DFT results

r2SCAN run on Al2PSb in P3m1, at 2 GPa finished: unit cell dimension a = 4.062 Å, c-axis lattice parameter = 6.732 Å, ρ = 3.567 g cm⁻³, ⟨d_NN⟩ = 2.434 Å, shortest center-to-vertex distance in the P coordination polyhedron = 2.361 Å, longest P–X distance (X = first-shell neighbor) = 2.439 Å
r2SCAN run on Mg₂Ge₂PBi₃ in C2 finished: ρ = 5.759 g cm⁻³, ⟨d_NN⟩ = 2.551 Å, unit cell dimension a = 13.37 Å, lattice parameter b = 6.512 Å, c-axis lattice parameter = 6.271 Å, β (conventional cell) = 115.9 °